Q: What does r2SCAN+D3(BJ) give for WPtS2Se2 (Pm, monoclinic)?
A: The density of states within about 0.2 eV of the Fermi level is 0.573 states/eV per atom.

Task: estimate the GW (G₀W₀@r2SCAN) result for indium gallium aluminum phosphide (In3Ga4AlP8) (Pm, monoclinic).
Answer: calculated band gap 1.8 eV

Q: What does SCAN0 give for HfS3 (P21/m) (-1.5% uniaxial strain along [100])?
A: The calculated band gap is 2.9 eV.
In the lab, unstrained HfS3 (ZrSe3 type, P21/m) shows an optical gap of 1.95 eV (diffuse reflectance spectroscopy).

Task: estimate the HSE result for PuZn2 (Fd-3m).
Answer: density of states within about 0.2 eV of the Fermi level 1.137 states/eV per atom, spin polarisation near the Fermi level 43.68 % and largest spin moment on one atom 5.273 μB

Task: estimate the OFR2 result for vanadium gold aluminum germanide (V4AuAlGe2) (P-6m2, hexagonal).
Answer: formation energy 0.0 eV per atom

Task: estimate the PBEsol+DMFT result for intermetallic Ti3Pt5 (P2/m, monoclinic).
Answer: calculated band gap 0.0 eV

Task: estimate the MACE-MPA-0 (machine-learned potential) result for ScCu2O4 (I41/a) (on the lattice of GdCu2O4).
Answer: shear modulus (Hill average) 29.20 GPa, Young's modulus (Hill average) 79.14 GPa, elastic constant C11 157.7 GPa, elastic constant C12 68.13 GPa, elastic constant C13 52.48 GPa and elastic constant C33 159.3 GPa

Task: estimate the mTASK result for MgCu5S5Se (P3m1, trigonal).
Answer: density of states within about 0.4 eV of the Fermi level 0.644 states/eV per atom